Simulation summary

DFT (r2SCAN) predicts that CrNdGe3 in No. 194 has a Ge 4p electron count per atom (filled states) of 2.8 and a Ge 4p-band center vs. EF (occupied states) of -3.65 eV.